Calculated properties

1. TiCrNaO<sub>4</sub> (P2<sub>1</sub>/m): PET-OMat corrected by r²SCAN, by classical dynamics (remark: the mean slope of a curved Arrhenius plot) Na diffusion activation energy E<sub>a</sub> (2% of Na sites vacant, MD with a DFT-corrected MLIP) 0.36 eV